Calculated properties

At the r²SCAN level, MoNTa (101) [P4/nmm, no. 129] (8.6 Å film) shows an average nearest-neighbor distance ⟨d<sub>NN</sub>⟩ of 2.132 Å, a film thickness t from the outermost nuclear positions of 7.456 Å and a minimum interatomic distance of 2.004 Å.
At the PBEsol level, FeRuScTa (110) [F-43m, no. 216] (4.4 Å film) shows an average nearest-neighbor distance ⟨d<sub>NN</sub>⟩ of 2.480 Å, a film thickness t from the outermost nuclear positions of 2.754 Å and a minimum interatomic distance of 2.405 Å.
According to HSE06, the (100) surface of Mg2Cd2HgTe5 [Imm2] (9.2 Å film) has an average nearest-neighbor distance ⟨d<sub>NN</sub>⟩ of 2.767 Å, a film thickness t from the outermost nuclear positions of 7.414 Å and a minimum interatomic distance of 2.738 Å.
According to r²SCAN, AlGa<sub>2</sub>Pd<sub>2</sub> (10-10) [P-3m1, no. 164] (11.0 Å film) has an average nearest-neighbor distance ⟨d<sub>NN</sub>⟩ of 2.510 Å, a film thickness t from the outermost nuclear positions of 9.715 Å and a minimum interatomic distance of 2.459 Å.
At the r²SCAN level, ordered Ga<sub>0.6</sub>Al<sub>0.4</sub>As (100) [I-4m2, no. 119] (8.0 Å film) shows an average nearest-neighbor distance ⟨d<sub>NN</sub>⟩ of 2.433 Å, a film thickness t from the outermost nuclear positions of 6.534 Å and a minimum interatomic distance of 2.418 Å.
At the r²SCAN level, the (100) surface of Rh5Pt2 [I4/mmm] (4.0 Å film) shows an average nearest-neighbor distance ⟨d<sub>NN</sub>⟩ of 2.550 Å, a film thickness t from the outermost nuclear positions of 2.772 Å and a minimum interatomic distance of 2.394 Å.
At the PBEsol level, a (110)-oriented film of In<sub>4</sub>MgSr<sub>5</sub> (about 9 Å thick, with Hg for the outermost In) shows an average nearest-neighbor distance ⟨d<sub>NN</sub>⟩ of 3.364 Å, a z<sub>max</sub> − z<sub>min</sub> of the atomic positions of 5.706 Å and a nearest-neighbour distance from a substitution site to the rest of the slab of 3.256 Å.
At the r²SCAN level, Au<sub>3</sub>Cu<sub>2</sub> (110) [I4/mmm, no. 139] (4.0 Å film) shows an average nearest-neighbor distance ⟨d<sub>NN</sub>⟩ of 2.602 Å, a film thickness t from the outermost nuclear positions of 2.129 Å and a minimum interatomic distance of 2.598 Å.